Formula & Space group & System & Method & Remark & Axial hyperfine parameter b of ⁹¹Zr (defined by A∥ = a + 2b) [MHz] \\
\hline
monoclinic zirconium dioxide & No. 14 & O vacancy (V(O)), charge -1, spin 1/2, on the O site with 4 Zr at a mean 2.21 Å, about C1 symmetry, nucleus: Zr with 6 O at 2.11 to 2.22 Å, 3.31 Å from the atom with the most spin & HSE06 & hardly checked against measurements for such a metal; the orbital term is left out, and may be large; the isotropic part lacks core polarization & -8.02 \\